| Compound | Space group | Functional | Remark | Result |
|---|---|---|---|---|
| CsErMnCl6 | P312 | HSE06 | 4f levels left out | computed electronic band gap 5.52 eV |
| Ba2Ag15Sn2 | R-3m | r2SCAN | - | Re(ε) at 633 nm -14; dielectric loss factor ε″ at 633 nm wavelength 12 |